Computed values

W2C (P-31m), Cl_i, Cl at its preferred site, with 8 C and 6 W in its coordination shell by r²SCAN (remark: rough, from a coarse k-mesh) → relaxation volume ΔV_rel 14.4 Å3
La on Hf's site in a stack of monoclinic HfO2(010) between TiN(001) electrodes with 7.5 more O per nm², 10.8 Å from the electrode's outer plane at interface 2, in the monoclinic HfO2, at a site bonded to 7 O, 9.4×10¹³ per cm² by HSE (remark: one site in one model) → defect charge state q at the Fermi level of the electrode -1 e, Bader electrons gained by the electrode from the defect -0.36, length of the shortest bond formed by the La atom, with O 2.240 Å, Bader charge of the La atom 2.18 e
step in which adsorbed NH2 and adsorbed O react to give adsorbed NH and adsorbed OH on Rh(100) by RPBE//rev-vdW-DF2 (remark: the barrier may be too low, as DFT didn't follow the whole path) → transition-state energy relative to the separately adsorbed reactants 0.54 eV
InAl3P4 (P-43m), Pd on In's site, an ordered alloy by G0W0@r2SCAN + r2SCAN relaxation energies (remark: less sure for a partly filled d or f shell; a charge may not be stable; the host's gap may be too narrow; a doubtful quasiparticle; not converged with the cell's size; not checked against measurements) → (2+/1+) CTL above the VBM 0.24 eV
ZB GaAs, Ru_i, spin state with total moment 1 μB for defect charge +1 and 2 μB for defect charge 0 by HISS → offset ΔQ of the potential energy curve minima for charge states +1 and 0 2.83 amu^½ Å, largest atomic displacement between the +1 and 0 charge states 0.09 Å
SiHCl2 on NiSi(111), Ni/Si-terminated, precovered with EtCp at 1.9 nm⁻², cell cross-section 1.54 nm^2 by rev-vdW-DF2 → shortest silicon-silicon bond from adsorbate to surface 2.35 Å, intra-adsorbate Cl–Si bond length 2.10 Å, intra-adsorbate Si–H bond length 1.49 Å
a-In–Ga–Zn–O with cation ratio In:Ga:Zn = 4:1:1, O atom (bonded to 3 In and 1 Zn; 2.70 Å from the defect) at two interstitial H from a split H2 (charge 0; as one H on metal and a hydroxyl; the metals nearest to either H are In at 1.8 Å, In at 2.6 Å, In at 2.6 Å, In at 2.6 Å and In at 2.7 Å) by r²SCAN (remark: such values missed their lab check; a learned potential made the glass) → ¹⁷O quadrupolar coupling constant C_Q -3.31 MHz, asymmetry parameter η of the electric field gradient tensor 0.46
RhSi (Pnma), Au diffusion via vacancies, at a Rh lattice site with a paired Rh vacancy, cell axes ordered b < a < c by PBEsol on r2SCAN geometries (remark: not checked against measurements) → solute–vacancy binding enthalpy at 0 K (positive when the pair is bound) 0.41 eV
clean TiN(100), C atom (in C4H10Ga; bonded to 3 H and C; one of 2 alike) of the adsorbed product of the step GaEt3 → GaEt2* + Et*, coverage 0.86 × 10¹⁴ cm⁻² by PBEsol ΔSCF on r2SCAN+rVV10 geometries (remark: its lab check passed, but had no case like this; the product may have lower forms; the hole is probably overscreened in this small cell; a charge-transfer final state, so the main line may lie higher) → BE(C 1s) relative to the Fermi edge with single-line experimental calibration 285.50 eV
Ta adatom on a freestanding 2H-MoS2 monolayer by r2SCAN+rVV10 (remark: the adatom has sunk in, nearly as a split interstitial; the same atoms are lower as another defect; such values missed their lab check) → (0/1-) CTL above the VBM 1.81 eV, (0/1-) CTL below the CBM -0.04 eV, ε(0/-1) − E_vac -4.35 eV
amorphous In-Zn-O with In:Zn = 1:5, O atom (bonded to 1 In and 3 Zn; 3.30 Å from the defect) at interstitial H (charge -1; as H on metal; nearest metals In at 1.8 Å, Zn at 2.7 Å, In at 2.8 Å, Zn at 2.9 Å and Zn at 2.9 Å) by LAK on r2SCAN geometries (remark: such values missed their lab check; a learned potential made the glass; usually not the lowest form at this charge; includes a lasting rearrangement of the glass) → ¹⁷O quadrupolar coupling constant C_Q -1.56 MHz
beta-Ga2O3 (C2/m), Hg_Ga, charge +1, spin 1, on the Ga site with 6 O at a mean 2.00 Å, about Cs symmetry, nucleus: O with 2 Ga at 1.83 Å and 1 Hg at 2.09 Å, 2.09 Å from the atom with the most spin by HSE → ¹⁷O isotropic hyperfine coupling constant -33.6 MHz, ¹⁷O anisotropic HFCC A_aniso (A∥ = A_iso + 2A_aniso) -14.3 MHz, ¹⁷O quadrupole coupling constant 8.60 MHz, η_Q 0.53, net spin within the atom's Voronoi cell 0.165 electrons, s contribution to the site's PAW-sphere spin magnetisation 0.009 electrons
amorphous Nb2O5, reaction Nb-O + H2S → Nb-SH + H-O of one molecule with one Nb-O bond, at one 3.39 Å bond picked for a low transition state, with the attacked Nb bonded to 5 O, and the leaving O to 2 Nb at angles of 113° and 134° to the bond by r2SCAN on r2SCAN+rVV10 geometries (remark: barely checked against measurements; a learned potential made the glass; other bonds change too; probably about 0.2 eV too low, to judge by coupled cluster on molecules; the search is unsure in glasses with a metal; the attacked bond doesn't fully break; a higher saddle may lie on the way) → reaction barrier measured from the molecule's most stable state beside the bond 0.23 eV
AlI3 adsorbed on Al-terminated Al3Ti(110) precovered with 17.9 Ti per nm², cell cross-section 1.4 nm^2 by rev-vdW-DF2 (remark: this method missed its lab check on clean surfaces; the surface itself rearranges; the program warned about an electronic state; an adsorbate has partly split; it may split as it lands) → chemisorption or physisorption energy (negative if bound) -4.31 eV
Mo3Si (Pm-3n), Sn_i by r²SCAN (remark: not checked against measurements; it pushes an atom of Si off its site) → solution energy of Sn relative to bulk Sn 7.60 eV
amorphous In-Zn oxide (In:Zn = 1:1), In atom (bonded to 6 O; 3.84 Å from the defect) at an O vacancy with one H 2.2 Å away (charge -1; as H on metal; the missing O was bonded to 2 In and 1 Zn; the metals nearest to the vacant site are Zn at 1.7 Å, In at 1.7 Å, In at 1.9 Å, Zn at 3.1 Å and Zn at 3.5 Å) by r²SCAN (remark: such values missed their lab check, which had only other elements; a learned potential made the glass; it may ionize in a larger cell; metals trap two of the electrons, and in HSE06 such forms are almost never as stable as charge +1) → C_Q(¹¹⁵In) -191 MHz, asymmetry parameter η of the electric field gradient tensor 0.80
diamond cubic Si (Fd-3m), Ca_i, charge 0, spin 1, about C3v symmetry, nucleus: Si with 4 Si at 2.34 to 2.49 Å and 1 Ca at 2.82 Å, 2.82 Å from the atom with the most spin, mean of 3 alike by HSE (remark: probably depends on the cell's size; the isotropic part lacks core polarization) → eigenvalue of A(²⁹Si) closest to zero 0.36 MHz, ²⁹Si principal hyperfine coupling constant (intermediate in magnitude) 2.47 MHz, ²⁹Si HF tensor principal value A_ii (largest in magnitude) 3.64 MHz
amorphous In-Zn-O with In:Zn = 2:1, In atom (with a share of the trapped electrons; neighbours O at 2.06, 2.14 and 2.16 Å; nearest metal Zn at 2.99 Å; 1.23 Å from the defect) at an O vacancy (charge 0; the missing O was bonded to 3 In and 1 Zn; nearest metals In at 1.2 Å, In at 2.2 Å, In at 2.4 Å, Zn at 2.6 Å and In at 3.6 Å) by HSE06 ΔSCF on r2SCAN geometries (remark: not checked against measurements; a learned potential made the glass; it may ionize in a larger cell) → ΔE_B(In 3d) with respect to the pristine-film In average -0.59 eV
TaN(10-10) surface (P-62m), ε-phase structure, 18.0 Å slab, relaxed in the 1×1 cell, cut between atomic planes 1.50 Å apart, with Ta and N outermost on one side and Ta on the other, on the side cut with Ta and N outermost, for the Ta atom 1.46 Å below the outermost atom by r²SCAN (remark: r2SCAN probably overstates the clean faces' magnetism; may depend on the slab's thickness) → z − z_bulk (z along the outward surface normal) 0.04 Å, in-plane displacement from the bulk position 0.02 Å, net Bader charge 2.05 e, d_min(Ta-N) 2.07 Å, atomic moment μ_at 0.02 μ_B
Ti2N (P4_2/mnm), Cd_N by r²SCAN (remark: not checked against measurements) → E_sol(Cd) vs. bulk Cd and N2 9.85 eV
GaN (space group P63mc) doped with 1.2×10²¹ cm⁻³ Ti (2.78% of the Ga sublattice), supercell with periodic neutral dopants, lattice constants from r2SCAN for the undoped host, m site, no spin-orbit by r²SCAN (remark: not checked against measurements; another form is close in energy, and other methods may prefer it; one dopant per cell can't show mixed charge states; dopant states pin the Fermi level, so the carrier count is an estimate) → number of free electrons donated by each dopant atom 0.16
the gas-phase ligand exchange Sn(CH3)4 + SiCl(CH3)3 → Sn(CH3)3Cl + Si(CH3)4 by ωB97M-V//ωB97X-D3(BJ) (remark: not checked against measurements) → 298 K reaction enthalpy -15.8 kJ/mol, Gibbs free energy change for the reaction at 100 °C and 1 bar -14.4 kJ/mol, Gibbs free energy change for the reaction at 200 °C and 1 bar -14.0 kJ/mol, Gibbs free energy change for the reaction at 300 °C and 1 bar -13.6 kJ/mol, Gibbs free energy change for the reaction at 400 °C and 1 bar -13.2 kJ/mol
SF6 on clean hexagonal La2O3(0001), coverage 0.83 per nm², reacted: split into SF4 (on La) and 2 × F (on La), 2 S-F bonds opened by RPBE-D3//r2SCAN+rVV10 (remark: not checked against measurements; other products may be lower) → adsorption energy with surface reaction, referenced to the gas-phase molecule (exothermic negative) -1.54 eV
Ru(10-10) with 1.1 F/nm² on the terrace, etch step *RuO3 + *F → RuO3F(g) (the Ru is an adatom, and takes F from the terrace), 0.92 nm^2 surface supercell by RPBE//r2SCAN+rVV10 (remark: not checked against measurements; its electronic state is in doubt; r2SCAN+rVV10's magnetism here may be an artefact; the initial surface has a lower form) → energy change of the surface reaction up to the adsorbed products, without desorption 0.08 eV